Calculated properties

Ru(10-15) surface reaction C4(star, ad) → CCC(ad) + C(ad), star-C4: three bare carbon atoms around a fourth | harmonic transition-state theory on RPBE//rev-vdW-DF2 | base-10 logarithm of the forward reaction rate constant in s⁻¹ at 200 °C 8.9 | base-10 logarithm of the forward reaction rate constant in s⁻¹ at 300 °C 9.7 | base-10 logarithm of the forward reaction rate constant in s⁻¹ at 400 °C 10.2 | log10 of the reverse rate constant in s⁻¹ at 300 °C, per site at unit coverages -0.9